DFT results

compound  system  method  remark  result
amorphous phase of InGaZnO₄ (270 K/ps quench)  Ga atom (bonded to 4 O and 1 H; to 4 O without the defect; 1.80 Å from the defect) at an O vacancy holding one H (charge +1; as H on metal; the missing O was bonded to 1 In and 2 Zn; nearest metals Zn at 1.8 Å, In at 2.2 Å, Zn at 2.3 Å, In at 2.8 Å and Ga at 3.1 Å)  HSE06 on r²SCAN geometries  such values missed their lab check; a learned potential made the glass; includes a lasting rearrangement of the glass  ⁷¹Ga quadrupolar coupling constant C_Q -22.6 MHz
indium gallium oxide (amorphous, 3 In per 1 Ga)  O atom (bonded to 2 In and 1 Ga; 2.88 Å from the defect) at interstitial H (charge -1; as a hydroxyl; nearest metals In at 2.6 Å, In at 2.6 Å, In at 3.2 Å, Ga at 3.2 Å and In at 3.3 Å)  r²SCAN  such values missed their lab check; a learned potential made the glass; it may ionize in a larger cell; metals trap two of the electrons, and in HSE06 such forms are almost never as stable as charge +1  ¹⁷O quadrupolar coupling constant C_Q 4.56 MHz; EFG asymmetry parameter η 0.59
bare (001) surface of monoclinic HfO₂  surface O atom (bonded to 2 Hf, and to Ti of the adsorbate; 0.3 Å above the adsorbate-free surface's top heavy atom; one of 2 alike) beside reacted TiCl4 (split into Cl3Ti (on Hf and O) and Cl (on Hf)), coverage 0.95 × 10¹⁴ cm⁻²  r²SCAN on r²SCAN+rVV10 geometries  the surface is metastable, as it has a lower form; other products may be lower  ground-state Bader charge of O -1.20 e; Bader charge on core-ionised O, counting the hole's positive charge -0.76 e; peak-to-peak variation of the initial-state oxygen 1s shift among like atoms 0.17 eV
GeCl4 adsorbed on amorphous SiO2 with 4.1 OH per nm²  coverage 0.69 per nm², intact  r²SCAN+rVV10  one small patch, and a learned potential made the glass; the surface is metastable, as it has a lower form  shortest donor-H-to-acceptor distance in O-H···Cl hydrogen bonds from the surface 2.42 Å; maximum adsorption-induced Ge–Cl bond length change 0.026 Å
gaseous SF5  -  ωB97M-V//PBE0-D3(BJ)  -  ground-state spin multiplicity 2
aqueous cleavage of the Si-O bond of SiF3-OAs(OH)2 (a cluster model of arsenic-doped oxide) by water (helped by H3PO4)  3 additional explicit water molecules, 1 M etchant, associative mechanism  PBE0-D3(BJ)/SMD//B3LYP-D4  this method missed its lab check  Gibbs free energy of the third intermediate (adduct) relative to the separated reactants at 25 °C 22.5 kJ mol⁻¹; product-complex free energy at 25 °C, referenced to the free reactants 27.9 kJ mol⁻¹
reaction RhCp(CO)2* → Rh(cyclo[CCHCHCHCH])(CO)2* + H* on Rh(111) precovered with 5.7 NH per nm²  cell cross-section 1.57 nm^2  RPBE//rev-vdW-DF2  -  activation energy from the adsorbed reactant 1.65 eV; apparent activation energy relative to the gas-phase reactant 1.18 eV; transition-state energy relative to that on the clean surface, both referenced to the gas phase 1.42 eV
clean TiN(100) surface  bis(tert-butylimido)bis(dimethylamido)molybdenum adsorbed on a full inhibitor layer of ethanol (bound by EtOH → C2H5O* + ½ H2; 6.7 per nm²), less one molecule per cell,, simulation cell cross-section 1.78 nm²  transition-state theory on optB88-vdW//r²SCAN+rVV10  not checked against measurements; with estimated vibrations  log10 of the molecular desorption rate constant in s⁻¹ at 150 °C 10.1; log10 of the molecular desorption rate constant in s⁻¹ at 250 °C 12.0
gallium zinc oxide (amorphous, 1 Ga per 1 Zn)  Zn atom (bonded to 4 O at 1.90 to 2.07 Å), pristine structure from quench run 1  LAK on r²SCAN geometries  such values missed their lab check; a learned potential made the glass  ⁶⁷Zn quadrupolar coupling constant C_Q -25.2 MHz
bare Si(100) p(2×2) surface with tilted dimers  surface Si atom (bonded to 3 Si, and to F of the adsorbate; 0.3 Å below the adsorbate-free surface's top heavy atom) beside reacted BF3 (split into BF2 (on Si) and F (on Si)), coverage 0.85 × 10¹⁴ cm⁻²  HSE06 ΔSCF on r²SCAN+rVV10 geometries  its lab check passed, but had no case like this; other products may be lower  Si 2p3/2 core ionization energy (relative to the vacuum level of the surface with no adsorbate, calibrated using one experimental peak) 105.62 eV; Si 2p3/2 BE shift from the substrate signal 1.32 eV
interstitial hydrogen at the Σ = 5 (310)[001] symmetrical tilt grain boundary in fluorite-type CoSi₂  solute concentration at the boundary of 1 atom/0.89 nm²  PBEsol  not checked against measurements  E_seg,min (bulk interstitial reference in CoSi₂, negative = bound) -0.76 eV
anatase TiO₂:Al,H (2 Al replacing Ti, 2 interstitial H, 8-formula-unit cell)  space group P21, fully optimized lattice, most stable atomic arrangement found  r²SCAN+rVV10  not checked against measurements  O weight at the valence band maximum (VBM) 0.97; fraction of Ti character at the bottom of the conduction band 0.98
gaseous Ru(allyl)Cl(CO)⁺  cation of: (allyl)(carbonyl)chlororuthenium  ωB97M-V//ωB97X-D3(BJ)  -  spin multiplicity of the ground state 2
reaction RhF6(g) + 5 SiH2I2(g) → RhSi(s) + 3/2 SiF4(g) + 5/2 SiI4(g) + 5 H2(g)  -  rev-vdW-DF2  this method missed its lab check, putting depositions too far uphill  ΔE_el for the reaction -16.80 eV; Gibbs free energy of reaction at 200 °C and 1 bar partial pressure of each gas -17.97 eV; Gibbs free energy of reaction at 300 °C and 1 bar partial pressure of each gas -18.18 eV; Gibbs free energy of reaction at 400 °C and 1 bar partial pressure of each gas -18.41 eV
the aqueous cleavage of the Ge-O bond of Ge(OH)2F-OSiH3 (a cluster model of SiGe's oxide) by acid hydrolysis with H3O⁺  3 further explicit waters, etchant at 1 mol/L, associative path  ωB97M-V/SMD//B3LYP-D4  this method missed its lab check; probably too high, as the hydronium must stay beside the bond  gas-phase electronic component of the free-energy barrier at 25 °C -26.2 kJ mol⁻¹; implicit solvation term in ΔG‡ (25 °C) 2.4 kJ mol⁻¹; ZPE contribution to ΔG‡ at 25 °C 14.3 kJ mol⁻¹; ΔH_therm contribution to ΔG‡(25 °C) -6.6 kJ mol⁻¹; entropy term (-TΔS) of the free energy barrier at 25 °C 68.6 kJ mol⁻¹
isolated neutral Sr–Ba atom pair  lowest state found, referenced to the free atoms  scalar-relativistic r²SCAN  not checked against measurements  E_int at R = 0.35 Å 8212.9 eV; E_int at R = 0.4 Å 5620.8 eV; E_int at R = 0.45 Å 4019.2 eV; E_int at R = 0.5 Å 2983.1 eV; E_int at R = 0.6 Å 1732.2 eV; E_int at R = 0.7 Å 1021.6 eV
reaction Ru(acac)2(CO)2* + H* → Ru(acac)(CO)2* + Hacac* on Ru(10-15)  Hacac: acetylacetone (enol), acac: acetylacetonate  RPBE//rev-vdW-DF2  this method puts whole depositions too far uphill  reaction energy with each species adsorbed separately -2.42 eV
amorphous AlF3  reaction Al(C2H5)3* → Al vacancy + Al(C2H5)3(g) at a top Al atom (originally bonded to 5 F), 1.39 nm² cell  r²SCAN+rVV10  not checked against measurements; a state may be metastable; one site of one small amorphous model  etch product desorption energy 2.25 eV
the gas-phase reaction Al(iPr-amd)(CH3)2 → Al(CH3CH(CH3)NC(CH2)NCH(CH3)CH3)(CH3) + CH4  iPr-amd: N,N'-diisopropylacetamidinate  ωB97M-V//PBE0-D3(BJ)  this method missed its lab check on main-group barriers  ΔH‡_298 (single step) 254.1 kJ mol⁻¹
oxygen vacancy (V_O) close to the interface between amorphous HfO₂ and amorphous InGaZn₄O₇  5.4 Å into the amorphous HfO2 from interface 1, total charge +2, reaction: H in the O vacancy + H on a nearby anion → the vacancy + H2  HSE06  one path at one site in one model; not checked against measurements  forward activation energy 1.26 eV; energy of the transition state relative to the final state 0.33 eV; energy change of the reaction (products minus reactants) 0.92 eV
Si-terminated tetragonal WSi₂(112) with one W atom 5.1 Å below the surface replaced by Sb  -  BEEF-vdW on rescaled rev-vdW-DF2 geometries  the same calculation in rev-vdW-DF2 missed its lab check on pure metals  formation energy of substitutional Sb at the W site relative to SbH₃(g) − 3/2 H₂(g) and W(s) 3.91 eV
OH-terminated amorphous Al₂O₃ (7.2 OH nm⁻²)  reaction SiH3Cl → SiH3* + Cl*, 10 Pa gas pressure, 1.11 nm² cell  transition-state theory on rev-vdW-DF2//r²SCAN+rVV10  this method missed its lab check on sticking probabilities; a lower path may exist; a product has no bond to the surface, and might desorb; includes a surface proton's move; one patch of a glass that a learned potential made; the product can fall back, so it assumes a further step that takes 1 s; the slab has a lower form; with estimated vibrations  lg(r_net / s⁻¹) per site, competing pathways excluded, T = 150 °C -5.4; lg(r_net / s⁻¹) per site, competing pathways excluded, T = 250 °C -5.2; lg(r_net / s⁻¹) per site, competing pathways excluded, T = 350 °C -6.5; lg(r_net / s⁻¹) per site, competing pathways excluded, T = 450 °C -7.5
tetragonal (P42/nmc) HfO₂ co-doped with La on 12.5% and Ge on 6.25% of the cation sites, with compensating vacancies on 3.12% of the O sites  stress-free, Hf₂₆La₄Ge₂O₆₂ SQS supercell, one configuration  r²SCAN+rVV10  this method missed its lab check; the polar phase is strongly distorted; the tetragonal cell is distorted, and is tetragonal only on average  energy above the polar orthorhombic phase (Pca2_1) -44.3 meV per formula unit
a-Si₃N₄ with 4.3 NH₂/nm² and 4.3 NH/nm²  (cyclopentadienyl)tris(dimethylamido)hafnium adsorbed on a full inhibitor layer of pivalic acid (bound by tBuCOOH + NH2* → C5H9O2* + NH3; 3.4 per nm²), simulation cell cross-section 1.16 nm²  optB88-vdW//r²SCAN+rVV10  not checked against measurements; one patch of a glass that a learned potential made; the slab has a lower form  adsorption energy for molecular (undissociated) adsorption, negative if favorable -0.99 eV
the gas-phase ligand exchange Si(CH3)3(N(CH3)2) + BH3 → SiH(CH3)2(N(CH3)2) + BH2CH3  -  ωB97X-D3(BJ)  -  entropy of activation at 298 K with respect to the free reactants (singlet channel, 1 bar standard state) -176.1 J/(mol K); ZPE contribution to ΔH‡ relative to the separated reactants on the singlet surface 18.3 kJ mol⁻¹
gaseous Ir(CO)⁺  triplet, cation of: carbonyliridium  ωB97M-V//ωB97X-D3(BJ)  the singlet is spin-contaminated, so the true gap is probably about twice this  relative electronic energy of the singlet (triplet = 0) 0.22 eV
the reaction CH4* → CH3* + H* on Si/Ti-terminated C54-TiSi2(131) (axes a < b < c)  -  harmonic transition-state theory on optB88-vdW//rev-vdW-DF2  the same calculation in rev-vdW-DF2 missed its lab check on barriers  lg(k_fwd/s⁻¹) at 200 °C 3.5; lg(k_fwd/s⁻¹) at 300 °C 5.0; lg(k_fwd/s⁻¹) at 400 °C 6.1; log10 of the reverse reaction rate per site in s⁻¹ at unit coverages and 300 °C 8.6; log10 of the reactive uptake coefficient per gas-surface collision at T = 300 °C -5.4
indium-doped HfO₂ in the polar Pca2_1 phase, In on 12.5% of cation sites with compensating V_O on 3.12% of O sites  fully relaxed, one Hf₂₈In₄O₆₂ SQS, uniform shift-across (SA) switching path through Pbcm, O passing through the cation planes  PBEsol  the same calculation in r2SCAN+rVV10 missed its lab check; real films switch at far lower fields  E_c,int from the path's maximum slope, forward direction 16.9 MV/cm; E_c,int from the path's maximum slope, backward direction 17.4 MV/cm
amorphous In-Ga-Zn-O (In:Ga:Zn = 1:1:2)  Zn atom (neighbours O at 1.90, 1.94, 1.95 and 2.10 Å; nearest metal Zn at 2.92 Å), pristine structure from quench run 1  r²SCAN  not checked against measurements; a learned potential made the glass  initial-state Zn 1s core-level shift (CLS) from the mean Zn binding energy in the defect-free film 0.10 eV
a regular O atom near the interface of amorphous HfO2 on amorphous In3GaZn2O8  3.9 Å into the amorphous In3GaZn2O8 from interface 2, total charge +1, reaction: O-H → H on another O, sought towards the channel's middle  HSE06  one path at one site in one model; the products have a lower arrangement; not checked against measurements  energy of the transition state relative to the final state 1.09 eV; energy change of the reaction (products minus reactants) -0.87 eV
one adsorbed Mo atom at a step along the close-packed direction of Mo(110) with an alternating Mo–Zn edge  -  transition-state theory on r²SCAN+rVV10  this method missed its lab check on barriers; the adatom is metastable, as it's lower once it enters or rearranges the surface; the slab's magnetism may be an artefact; the added element's arrangement is assumed; the prefactor is assumed, and may be tenfold off  Γ_ex per path for step descent at 25 °C 2700 s⁻¹; Γ_ex per path for step descent at 100 °C 160000 s⁻¹; Γ_ex per path for step descent at 250 °C 1.7e+07 s⁻¹; Γ_ex per path for step descent at 400 °C 2.3e+08 s⁻¹
isolated neutral B–Ne atom pair  energetically lowest electronic state obtained  scalar-relativistic r²SCAN  -  energy separation of the two lowest-lying electronic configurations found at an internuclear distance of 0.6 Å 0.34 eV; energy separation of the two lowest-lying electronic configurations found at an internuclear distance of 0.7 Å 0.13 eV; energy separation of the two lowest-lying electronic configurations found at an internuclear distance of 0.8 Å 0.77 eV; energy separation of the two lowest-lying electronic configurations found at an internuclear distance of 2 Å 0.95 eV; energy separation of the two lowest-lying electronic configurations found at an internuclear distance of 2.2 Å 0.57 eV; energy separation of the two lowest-lying electronic configurations found at an internuclear distance of 2.4 Å 0.33 eV